Simulation summary

Within r2SCAN meta-GGA, La3Cu2Sn7 (No. 65) is found to have a number of 5s electrons per tin atom in filled states of 1.4, an EF-referenced center of mass of the occupied Sn 5s partial DOS of -7.55 eV, a number of 5p electrons per tin atom in filled states of 2.7 and an EF-referenced center of mass of the occupied Sn 5p partial DOS of -2.99 eV.
CrMnRh2 (P4/mmm) was studied in r2SCAN meta-GGA, where its ħω_p equals 5.55 eV, its rms Fermi velocity ⟨v_F²⟩^(1/2) equals 3.84 ×10⁵ m/s, its electrical resistivity times electron MFP equals 6.75 ×10⁻¹⁶ Ω m², its minimum plasma frequency equals 5.51 eV, its maximum Drude plasma frequency equals 5.58 eV and its ρ × λ (best axis) equals 6.62 ×10⁻¹⁶ Ω m².
Sc2CuAu3 (No. 99) was studied in r2SCAN meta-GGA, where its second-order elastic constant C11 equals 159 GPa, its second-order elastic constant C12 equals 112 GPa, its second-order elastic constant C13 equals 93.1 GPa, its second-order elastic constant C33 equals 235 GPa, its second-order elastic constant C44 equals 51.1 GPa and its second-order elastic constant C66 equals 92.7 GPa.
CeBiO2Cl2 (No. 99) was studied in r2SCAN+U, where its cell volume per atom equals 19 Å^3/atom.